Calculated properties

According to DFT-PBEsol, rhombohedral Ga3AlP4 (R3m, no. 160) (+4.5% shear strain between [1-100] and [11-20]) has an average nearest-neighbor distance of 2.341 Å, a minimum first-shell distance around P of 2.339 Å and a longest P bond length in the first coordination shell of 2.377 Å.